First-principles data

Formula  Space group  Functional  Volume per atom [A^3/atom]
SnSr2Cl8  C2/m, no. 12  revTPSS  28.8